compound; case; functional; ¹⁷O isotropic hyperfine coupling constant [MHz]; anisotropic part b of the ¹⁷O hyperfine interaction (A∥ = a_iso + 2b) [MHz]; CQ(¹⁷O) [MHz]; site spin magnetisation (Voronoi-cell integration) [electrons]
corundum (Al2O3); (F(O)–Zr(Al)) defect complex, charge -1, spin 1/2, about C1 symmetry, nucleus: O with 3 Al at 1.81 to 1.98 Å and 1 Zr at 2.15 Å, 2.15 Å from the atom with the most spin; DD-PBE0 on HSE06 geometries; -5.62; -5.82; 2.89; 0.048